DFT results

[DFT-r2SCAN] In6Te3Se2S, two-dimensional crystal: enthalpy of mixing from the two-dimensional end members In2TeSe and In2TeS of the same structure type = -1.451 meV per atom
[PET-OMat-S (machine-learned potential)] In4Te2SeS, two-dimensional crystal (remark: doubtful: the cell and its end members may not have kept one structure): enthalpy of mixing from the two-dimensional end members In2TeSe and In2TeS of the same structure type = -0.536 meV per atom